Task: estimate the r²SCAN result for CaPd4Zn2Ga intermetallic (space group R-3m).
Answer: width of the hyperbolic frequency range 0.00 eV and mean imaginary part of the interband dielectric function from 800 to 2500 nm 26